crystal	symmetry	case	theory	remark	result
Rh4CuAl5	P4/mmm	-	SevenNet-0 (machine-learned potential)	-	volume 13.5 Å³/atom
Mg₂FeCu₇In₂	Pm, #6	large pair separation	r²SCAN	-	density of states within about 0.4 eV of the Fermi level 0.424 states/eV per atom; spin polarisation near the Fermi level -8.33 %; net spin moment of the cell 5.762 μB; largest spin moment on one atom 2.951 μB; interaction energy of the pair (negative for attraction) 0.065 eV
LiLaC₂N₄	P2₁/m, #11	Cd replacing Li, sublattice concentration 1/4	PBEsol	doubtful	net spin moment of the cell 0.106 μB; largest spin moment on one atom 0.010 μB
ScIrCoGa	F-43m, #216	Nb replacing Sc, sublattice concentration 1/8	PET-OMat-S (machine-learned potential)	-	substitution energy 0.54 eV
ordered AlAs₀.₇₅Sb₀.₂₅	Cm, #8	In replacing Al (site 3 of 6), sublattice concentration 1/24	r²SCAN	-	substitution energy 0.29 eV
BaZrO₃	I4/mcm, #140	Pd replacing Zr, sublattice concentration 1/6	PBEsol	-	lattice constant a 5.847 Å; lattice constant c 8.308 Å; mean distance from the doped site to its 6 nearest neighbours 2.025 Å; change in volume per atom -2.553 %
Y₂C	-	(11-20) film, approximately 7 Å thick	LDA	-	density of states within about 0.2 eV of the Fermi level 0.920 states/eV per atom
W₃MoS₅Te₃	Pm, #6	Cl replacing S (site 4 of 5), sublattice concentration 1/10	rVV10	-	substitution energy 1.03 eV
Zr₂RuGe₂	P4/mbm, #127	-	r²SCAN	-	lattice constant a 6.474 Å; lattice constant c 4.168 Å
Ba₃CuIn	C2/m, #12	(110) face, film thickness 8.4 Å	HSEsol	-	calculated band gap 0.00 eV
ScZr2InN	P4/mmm	neutral Sc-on-Zr antisite, 30-atom cell	r²SCAN	-	density of states within about 0.4 eV of the Fermi level 0.601 states/eV per atom
SbSeCl	P6₃mc, #186	As replacing Se, sublattice concentration 1/18	r²SCAN+D3(BJ)	-	lattice constant a 3.971 Å; lattice constant c 12.25 Å; mean distance from the doped site to its 3 nearest neighbours 2.702 Å; change in volume per atom -0.680 %
Ta₄AlSi	P4/mcc, #124	neutral interstitial B, 24-atom supercell, referenced to the pure elements	r²SCAN+rVV10	doubtful: it includes the strain energy of another functional's geometry	defect formation energy 0.83 eV
TaNb₂O₆	P4₂/mnm, #136	-	PET-OMat-S (machine-learned potential)	-	volume 12.3 Å³/atom
Au₅Al	-	(10-10) film, ~13 Å slab cut parallel to {11-20} of the hexagonal parent structure, with Hg occupying the outermost Au sites	PBEsol	-	density of states within about 0.2 eV of the Fermi level 0.324 states/eV per atom
KNa₂VO₄	I-42m, #121	(100) face, film thickness 5.7 Å	PBEsol	-	ionization energy 5.84 eV